Calculated properties

cobalt monoselenide, 2D sheet, bilayer, 0° twist, Se atop Se
functional: optB86b-vdW
density of states within about 0.2 eV of the Fermi level: 0.931 states/eV per atom

SnZnS2, sheet, two layers, turned 180°, S over a hollow
functional: LDA
density of states within about 0.2 eV of the Fermi level: 0.293 states/eV per atom

InSb2Te4, sheet
functional: LDA
remark: doubtful
density of states within about 0.2 eV of the Fermi level: 0.532 states/eV per atom

SnAsSe₃, 2D sheet, 2L, θ = 0°, Se aligned over a deeper Se atom
functional: LDA
density of states within about 0.2 eV of the Fermi level: 0.517 states/eV per atom

InSb2Se, sheet, two layers, parallel, Sb over Se
functional: HSE06+D3(BJ)
density of states within about 0.2 eV of the Fermi level: 0.390 states/eV per atom

diindium monoxide, 2D sheet, two monolayers stacked with a 180° twist, indium above indium
functional: LDA
density of states within about 0.2 eV of the Fermi level: 0.112 states/eV per atom

Ti₂PSe₂, 2D sheet, 2L, parallel, top-layer Se over bottom-layer P
functional: r2SCAN+D3(BJ)
density of states within about 0.2 eV of the Fermi level: 0.389 states/eV per atom
binding energy of the two layers: 0.489 J/m²

Ni₂AsSe₂, 2D sheet, bilayer, 0° twist, Se atop Se
functional: LDA
density of states within about 0.2 eV of the Fermi level: 0.550 states/eV per atom

TaSe2, sheet, two layers, parallel, Se over Ta
functional: r2SCAN+D3(BJ)
density of states within about 0.2 eV of the Fermi level: 0.557 states/eV per atom
binding energy of the two layers: 0.427 J/m²

tantalum disulphide, 2D sheet, 2L, θ = 180°, S atop Ta
functional: r2SCAN+D3(BJ)
density of states within about 0.2 eV of the Fermi level: 0.758 states/eV per atom
binding energy of the two layers: 0.410 J/m²

Mn₂SSe₂, 2D sheet, 2L, θ = 180°, Se atop S
functional: r2SCAN+rVV10
density of states within about 0.2 eV of the Fermi level: 0.250 states/eV per atom
spin polarisation near the Fermi level: 99.99 %
largest spin moment on one atom: 4.024 μB
binding energy of the two layers: 0.361 J/m²

ZnPbSe₂, 2D sheet, bilayer, 0° twist, Se at the hollow site
functional: mBEEF
density of states within about 0.2 eV of the Fermi level: 0.397 states/eV per atom

SnPbSe₂, 2D sheet, 2L, θ = 180°, Pb atop Sn
functional: rVV10
density of states within about 0.2 eV of the Fermi level: 0.366 states/eV per atom
binding energy of the two layers: 0.707 J/m²

SnNi₂Te₂, 2D sheet, bilayer, 0° twist, Te atop Te
functional: r2SCAN+D3(BJ)
density of states within about 0.2 eV of the Fermi level: 0.600 states/eV per atom
binding energy of the two layers: 0.309 J/m²

Ni₃GeTe₂, 2D sheet
functional: HSE06+D3(BJ)
density of states within about 0.2 eV of the Fermi level: 0.392 states/eV per atom

Ni3GaTe2, sheet, two layers, turned 180°, Te over Ga
functional: r2SCAN+rVV10
density of states within about 0.2 eV of the Fermi level: 0.587 states/eV per atom
binding energy of the two layers: 0.445 J/m²

Co₂AsTe₂, 2D sheet, 2L, parallel, top-layer Te over bottom-layer Co
functional: HISS+SOC
density of states within about 0.2 eV of the Fermi level: 0.156 states/eV per atom

ErHCl, 2D sheet
functional: rVV10
density of states within about 0.2 eV of the Fermi level: 2.433 states/eV per atom
spin polarisation near the Fermi level: -93.79 %
largest spin moment on one atom: 2.539 μB